Computed values

When SiH<sub>2</sub>I<sub>2</sub> adsorbed on the (131) surface of C54-phase TiSi<sub>2</sub> with mixed Si/Ti termination (lattice parameters a < b < c) is calculated with detailed balance with unit sticking on r²SCAN+rVV10//rev-vdW-DF2 (remark: the same calculation in rev-vdW-DF2 missed its lab check on binding energies; an adsorbate has partly split; some starts fell apart, so it may be short-lived), the log10 of the thermal desorption rate constant k<sub>des</sub> in s⁻¹ at 200 °C is -6.3, the log10 of the thermal desorption rate constant k<sub>des</sub> in s⁻¹ at 300 °C is -2.3 and the log10 of the thermal desorption rate constant k<sub>des</sub> in s⁻¹ at 400 °C is 0.5.